Simulation summary

Within DFT (r2SCAN), a two-dimensional crystal of HfZr2S6 (hafnium zirconium sulfide) is found to have an a-axis length of 6.363 angstrom and an out-of-plane distance between the outermost atoms of 2.868 angstrom.
Within DFT (r2SCAN), a Zn dopant on a Ru site in WC-type ruthenium monoboride (5.56% Zn-doped) is found to have an a-axis length of 2.865 angstrom, a length of lattice vector c of 2.840 angstrom, an avg. dopant–NN distance (6 neighbors) of 2.235 angstrom and a change in cell volume per atom of 0.375 %.